Computed values

ZrY4As5 (space group #87) by r2SCAN => mean Bader atomic volume of yttrium 15.3 Å3, mean Bader atomic volume of zirconium 15.3 Å3, mean Bader atomic volume of arsenic 31.9 Å3
Rh2CrTi3 (space group #65) by r2SCAN => mean Bader atomic volume of titanium 9.8 Å3, mean Bader atomic volume of chromium 15.3 Å3, mean Bader atomic volume of rhodium 20.4 Å3
AlNi7 (space group #225) by r2SCAN => mean Bader atomic volume of nickel 11.6 Å3, mean Bader atomic volume of aluminum 4.8 Å3
InBa3Si (space group #12) by r2SCAN => mean Bader atomic volume of barium 37.3 Å3, mean Bader atomic volume of indium 56.3 Å3, mean Bader atomic volume of silicon 34.6 Å3
Ru7Al5Ba20O44 (space group #6) by r2SCAN => mean Bader atomic volume of barium 23.5 Å3, mean Bader atomic volume of aluminum 3.4 Å3, mean Bader atomic volume of ruthenium 9.9 Å3, mean Bader atomic volume of oxygen 14.6 Å3
In5Ir2Sc4 (space group #10) by r2SCAN => mean Bader atomic volume of scandium 11.6 Å3, mean Bader atomic volume of iridium 25.0 Å3, mean Bader atomic volume of indium 27.2 Å3
Np2LiRb3Se6 (space group #12) by r2SCAN+rVV10 => mean Bader atomic volume of rubidium 28.3 Å3, mean Bader atomic volume of lithium 4.5 Å3, mean Bader atomic volume of neptunium 20.5 Å3, mean Bader atomic volume of selenium 38.7 Å3
FeCoNiGa (space group F-43m) by r2SCAN => mean Bader atomic volume of iron 10.8 Å3, mean Bader atomic volume of cobalt 11.9 Å3, mean Bader atomic volume of nickel 12.2 Å3, mean Bader atomic volume of gallium 12.0 Å3
AlGa2Au4Y (space group #166) by r2SCAN => mean Bader atomic volume of yttrium 15.3 Å3, mean Bader atomic volume of gold 24.0 Å3, mean Bader atomic volume of gallium 15.4 Å3, mean Bader atomic volume of aluminum 6.4 Å3
AuCuCa2As2 (space group #187) by r2SCAN => mean Bader atomic volume of calcium 13.8 Å3, mean Bader atomic volume of copper 18.4 Å3, mean Bader atomic volume of gold 25.9 Å3, mean Bader atomic volume of arsenic 27.8 Å3
KCuP2S5 (space group P21/c) by r2SCAN => mean Bader atomic volume of potassium 22.2 Å3, mean Bader atomic volume of copper 14.1 Å3, mean Bader atomic volume of phosphorus 11.2 Å3, mean Bader atomic volume of sulfur 30.0 Å3
BaSrCa2Rh (space group P4/mmm) by r2SCAN => mean Bader atomic volume of barium 47.1 Å3, mean Bader atomic volume of strontium 27.9 Å3, mean Bader atomic volume of calcium 23.4 Å3, mean Bader atomic volume of rhodium 71.0 Å3